Simulation summary

- substrate-free Hf0.5Zr0.5O2 film with a thickness of 6 cation layers, cut parallel to the (100) plane of the polar Pca21 crystal, polar axis c, Hf and Zr in alternate planes, 1×2 cell, bare, doped with 2 Lu for Hf and 1 O vacancy per 51 Å² cell, dopants in the middle layers: r2SCAN+rVV10 (remark: not checked against measurements) mean effective coordination number (ECoN) of Lu 5.9, avg. bond length (Lu) 2.175 Å, mean QTAIM charge of Lu 2.09 e, shortest interatomic distance d(Lu–Lu) 3.72 Å, minimum Lu–oxygen vacancy separation 2.14 Å, average change in bond vectors far from the dopants 0.13 Å
- cubic La2O3 (Ia-3), P_i defect, in the growth that favours it most, with chemical potentials relative to the elements of -0.62 eV for P: r2SCAN with HSE06 band edges (remark: a lower state may be missing; an unsure finite-size correction; not checked against measurements) E_form at the VBM (q = +5) -11.07 eV, E_form at the VBM (q = +4) -7.87 eV
- Si substituting for Al in a stack of amorphous Al2O3 sandwiched between Mo(110) electrodes, with 6.2 nm⁻² of excess O, 9.3 Å from the electrode's outer plane at interface 2, in the amorphous Al2O3, at a site bonded to 4 O, 8.9×10¹³ per cm²: HSE06 (remark: one site in one model) charge state of the defect when the electrode sets the Fermi level 1 e, Bader electron transfer from the defect to the electrode 0.47, nearest-neighbor distance of the Si atom, to O 1.600 Å, qB(Si), the net Bader charge 3.30 e
- the first transition state in the aqueous cleavage of the Hf-O bond of Hf(OH)3-OHf(OH)3 (a cluster model of HfO2) by H3PO4, 2 further explicit waters, etchant at 1 mol/L, a path on which the metal first binds the new group; at this point: Hf-O forms: B3LYP-D4/C-PCM internuclear distance of the scissile Hf–O bond to the leaving group 1.998 Å, magnitude of the imaginary vibrational frequency 110 1/cm, forming Hf–O bond distance 2.847 Å, ∠(forming bond, bond to LG) 82 deg
- beta-Si3N4, Ba_Si defect: HSE06 d_min(Ba–N), q = +1 2.48 Å, Δr(Ba) from the lattice site, q = +1 2.27 Å, d_min(Ba–N), q = 0 2.44 Å, Δr(Ba) from the lattice site, q = 0 2.33 Å
- SiO2 on the polar faces of GaN, added Si atom (bonded to 3 N at 1.85 to 1.93 Å; 0.6 Å into the GaN from the interface at the Ga face (0001) of GaN) at a Ga dangling bond (backed by three N) with Si in place of the Ga (charge 0; 0.6 Å into the GaN from the interface at the Ga face (0001) of GaN) in a stack: HSE06 (remark: one small model of the interface) q_IAO(Si) in the ground state 0.73 e
- the aqueous cleavage of the Si-O bond of Si(OH)3-OSi(OH)3 (a cluster model of SiO2) by two HF, 3 further explicit waters, etchant at 1 mol/L, its parts already together, associative path: PBE0-D3(BJ)/SMD//B3LYP-D4 (remark: this method missed its lab check) ΔG of the product complex vs. separated reactants (25 °C) 4.2 kJ/mol
- a Si dangling bond (backed by two Si and one Ge) near the interface of SiO2 on Si0.5Ge0.5(001) strained to Si, 0.8 Å into the Si0.5Ge0.5 from interface 2, total charge 0, reaction: Si• + HCl → Si-Cl + H: r2SCAN (remark: one path at one site in one model; the released atom ends up bonded, not free; not checked against measurements) initial-state energy, EIS, with the lone neutral dangling bond and HCl in the gas phase as the energy zero 1.15 eV, FS energy referenced to the separated reactants, neutral dangling bond and gas-phase HCl 0.16 eV